Calculated properties

crystal, space group, case, theory, remark, result
4H-silicon carbide, "P63mc, #186", "interstitial H adjacent to a substitutional Be impurity at the Si site, 4H polytype, charge -1, nearly C3v symmetry, local vibrational mode: the 4th highest of 4, in a phonon gap", r2SCAN, -, kinetic energy fraction of the mode localized on the smaller contributor of the 2 C neighbors at 1.79 Å from the defect Be 0.02
alpha-quartz silicon dioxide, -, "substitutional P impurity at the Si site adjacent to a substitutional F impurity at the O site, charge 0, C1 symmetry, local vibrational mode: the 3rd highest of 3, mostly of atoms other than the defect's P and F, in a phonon gap", r2SCAN, -, normalized kinetic energy distribution (KED) weight in the mode for a neighboring O atom 1.64 Å away from the defect's P 0.39; normalized kinetic energy distribution (KED) weight in the mode for a neighboring O atom 1.63 Å away from the defect's P 0.24; normalised kinetic energy distribution (KED) weight of the Si atom contributing more to the mode out of 2 nearby 0.17; fraction of the mode's kinetic energy on a nearby Si atom (smaller contribution of 2 such atoms) 0.11
beta-silicon nitride, "P63/m, #176", "substitutional Mg impurity at the Si site adjacent to a substitutional Hf impurity at the Si site, charge 0, C1 symmetry, local vibrational mode: the 2nd highest of 4, mostly of atoms other than the defect's Mg", r2SCAN, may lie within the host's longitudinal optical band, normalized kinetic energy distribution (KED) weight in the mode for a neighboring N atom 1.92 Å away from the defect's Mg 0.51; mode KE fraction on one nearby N 0.12; mode KE fraction on one nearby Si 0.08; normalized kinetic energy distribution (KED) weight in the mode for a neighboring N atom 1.93 Å away from the defect's Mg 0.04; normalized kinetic energy distribution (KED) weight in the mode for a neighboring N atom 1.90 Å away from the defect's Mg 0.02
silicon, -, "B-vacancy complex, charge 0, Cs symmetry, local vibrational mode: the 2nd highest of 2", r2SCAN, -, "fraction of the mode's kinetic energy localized on the defect's B atom 0.78; fraction of the mode's kinetic energy on a Si atom 2.03 Å from the defect's B atom (largest fraction among 3 such atoms) 0.14; squared amplitude of the normalized mass-weighted eigenvector on a Si atom 2.03 Å from the defect B, 2nd largest of 3 such values 0.04; squared amplitude of the normalised mass-weighted eigenvector on a Si atom 2.03 Å from the defect B, 3rd largest of 3 such values 0.03; tilt of the defect B atom's oscillation direction away from ⟨111⟩ 19 degrees"
gallium(III) nitride, -, "interstitial H adjacent to a substitutional Mn impurity at the Ga site, charge 0, C3v symmetry, local vibrational mode: the highest of 3, mainly a stretch of N-H", r2SCAN, -, fraction of the mode's kinetic energy localized on the defect's H atom 0.94; normalized kinetic energy distribution (KED) weight in the mode for a neighboring N atom 1.02 Å away from the defect's H 0.06; angle between the c axis and the displacement of the defect H atom 0 degrees
monoclinic hafnia, "P21/c, #14", "interstitial B, charge +3, C1 symmetry, local vibrational mode: the highest of 3", r2SCAN, the structure may be metastable in r2SCAN, fraction of the mode's kinetic energy localized on the defect's B atom 0.78; normalized kinetic energy distribution (KED) weight in the mode for a neighboring O atom 1.43 Å away from the defect's B 0.15; normalized kinetic energy distribution (KED) weight in the mode for a neighboring O atom 1.46 Å away from the defect's B 0.03
monoclinic IGZO, "P2/m, #10", "O interstitial adjacent to a substitutional Al impurity at the Ga site, Ga and Zn ordered in rows, charge +1, C1 but nearly Cs symmetry, local vibrational mode: the 2nd highest of 3", r2SCAN, may lie within the host's longitudinal optical band, normalized kinetic energy distribution (KED) weight in the mode for a neighboring O atom 1.80 Å away from the defect's Al 0.33; fraction of the mode's kinetic energy localized on the defect's Al atom 0.25; normalized kinetic energy distribution (KED) weight in the mode for a neighboring O atom 1.81 Å away from the defect's Al 0.19